Simulation summary

Q: What does r²SCAN+rVV10 with HSE06 band edges give for ilmenite-type CaSnO3 (01-12) on top of Cu3TaTe4 (110)?
A: The valence offset (film less substrate) is -2.64 eV and the conduction offset (film less substrate) is 0.533 eV.

Q: What does r²SCAN+rVV10 with HSE06 band edges give for the Ta4AlC3 (0001)/BaAl2O4 (0001) contact (remark: this method failed a lab check: a barrier's change between two metals on one substrate)?
A: The electron barrier is 1.19 eV and the hole barrier is 4.44 eV.